gaseous TaCl4(Me-amd), name: tetrachloro(N,N'-dimethylacetamidinato)tantalum by ωB97M-V//ωB97X-D3(BJ) → change in the cation's energy on relaxing from the neutral's geometry -0.52 eV, change in the anion's energy on relaxing from the neutral's geometry -0.24 eV
gaseous Sn(MeCp)2, name: bis(methylcyclopentadienyl)tin by ωB97M-V//ωB97X-D3(BJ) → change in the cation's energy on relaxing from the neutral's geometry (the cation is rearranged) -0.74 eV
gaseous Y(NH2)(OiPr)2, name: amidodiisopropoxoyttrium by ωB97M-V//ωB97X-D3(BJ) → change in the cation's energy on relaxing from the neutral's geometry -0.74 eV, change in the anion's energy on relaxing from the neutral's geometry -0.19 eV
gaseous Co(iPr-amd)2, name: bis(N,N'-diisopropylacetamidinato)cobalt by ωB97M-V//ωB97X-D3(BJ) (remark: not a one-electron transition, so may not be a spectrum's first strong band) → change in the cation's energy on relaxing from the neutral's geometry -0.34 eV